{"formula": "amorphous HfO2 with 6.7 OH per nm²", "case": "dichlorobis(cyclopentadienyl)hafnium adsorbed on a full inhibitor layer of acetic acid (bound by AcOH + OH* → C2H3O2* + H2O; 6.7 per nm²), 1.19 nm² cell", "xc": "optB88-vdW//r2SCAN+rVV10", "remark": "not checked against measurements; one patch of a glass that a learned potential made", "molecular adsorption energy (negative if bound) [eV]": -1.14}